RaLaAgTe3 (space group Cmcm, No. 63)
functional: r2SCAN+rVV10
mean Bader charge (Ag): 0.01 e
mean Bader charge (Ra): 1.46 e
mean Bader charge (La): 1.74 e
mean Bader charge (Te): -1.07 e

ZrIrIn5 (space group P4/mmm)
functional: DFT-r2SCAN
mean Bader charge (Zr): 1.22 e
mean Bader charge (Ir): -1.34 e
mean Bader charge (In): 0.02 e